crystal & case & method & remark & base-10 logarithm of the forward reaction rate constant in s⁻¹ at 200 °C & base-10 logarithm of the forward reaction rate constant in s⁻¹ at 300 °C & base-10 logarithm of the forward reaction rate constant in s⁻¹ at 400 °C & log10 of the reactive sticking probability at 300 °C, assuming no blocking by the layer \\
\hline
the reaction Ru(acac)3* → Ru(acac)2* + acac* on Ru(10-15) precovered with 1.2 acac per nm² & 1.69 nm² cell, acac: acetylacetonate & harmonic transition-state theory on rev-vdW-DF2 & this method missed its lab check on clean surfaces' barriers; the barrier may be far too high, as the path may not begin at the reactant's lowest pose; may be too fast, as any rise to the separated fragments isn't counted & 7.6 & 8.7 & 9.5 & 0.0 \\